DFT results

LDA run on anatase TiO2 with 2 Y for Ti and 1 O vacancy in 8 formula units, lowest arrangement found, stress-free, space group P1, the ideal anatase cell's axes a ≤ b, single domain at 0 K and fixed strain (remark: the same calculation in r2SCAN+rVV10 missed its lab check; the anatase cell is probably only metastable; the anatase cell is partly reconstructed) finished: min. principal dielectric constant (static) = 15.1, second-largest eigenvalue of the total (electronic + ionic) dielectric tensor = 20.8, highest principal value of the static permittivity tensor = 24.8
LDA run on rutile-type TiO₂ with 1 Ge substituted for Ti per 8 formula units, monodomain P1 phase at 0 K, epitaxially strained in the (101) plane to match MoO₂, ideal rutile parent axes, fixed-strain conditions (remark: the same calculation in r2SCAN+rVV10 missed its lab check; the cell is polar, so this may be a frozen ferroelectric's response; undoped rutile TiO2 comes out much too soft) finished: min. principal dielectric constant (static) = 60.3, second-largest eigenvalue of the total (electronic + ionic) dielectric tensor = 116, highest principal value of the static permittivity tensor = 230
PBEsol run on anatase TiO₂/SiO₂ (001) superlattice, 2 and 2 cation planes in turn, stress-free, space group P21/m, the ideal anatase cell's axes a ≤ b, single domain at 0 K and fixed strain (remark: the same calculation in r2SCAN+rVV10 missed its lab check) finished: min. principal dielectric constant (static) = 10.5, second-largest eigenvalue of the total (electronic + ionic) dielectric tensor = 15.8, highest principal value of the static permittivity tensor = 17.2
PBEsol run on anatase TiO2, (112) film at -3% biaxial strain, space group C2/c, the ideal anatase cell's axes a ≤ b, single domain at 0 K and fixed strain (remark: the same calculation in r2SCAN+rVV10 missed its lab check) finished: min. principal dielectric constant (static) = 25.8, second-largest eigenvalue of the total (electronic + ionic) dielectric tensor = 48.7, highest principal value of the static permittivity tensor = 64.7
LDA run on rutile TiO₂ supercell (16 formula units) containing 1 oxygen vacancy and 2 Al substituting for Ti, lowest arrangement found, (001) film at 0% biaxial strain, space group Fmm2, the ideal rutile cell's axes a ≤ b, single domain at 0 K and fixed strain (remark: the same calculation in r2SCAN+rVV10 missed its lab check; functionals disagree over twofold along one direction; functionals disagree on whether it's polar; the cell is polar, so this may be a frozen ferroelectric's response; undoped rutile TiO2 comes out much too soft) finished: min. principal dielectric constant (static) = 60.1, second-largest eigenvalue of the total (electronic + ionic) dielectric tensor = 103, highest principal value of the static permittivity tensor = 435
r2SCAN+rVV10 with PBEsol's Born charges and ε∞ run on perovskite phase of LaGaO₃, Pnma, relaxed to zero stress, pseudocubic a ≤ b ≤ c, monodomain, T = 0 K, strain held fixed finished: min. principal dielectric constant (static) = 24.3, second-largest eigenvalue of the total (electronic + ionic) dielectric tensor = 24.7, highest principal value of the static permittivity tensor = 30.3
LDA run on perovskite SrHfO3, (110) film at 0% biaxial strain, space group P-1, pseudocubic axes a ≤ b, single domain at 0 K and fixed strain (remark: not checked against measurements) finished: min. principal dielectric constant (static) = 26.0, second-largest eigenvalue of the total (electronic + ionic) dielectric tensor = 28.4, highest principal value of the static permittivity tensor = 29.8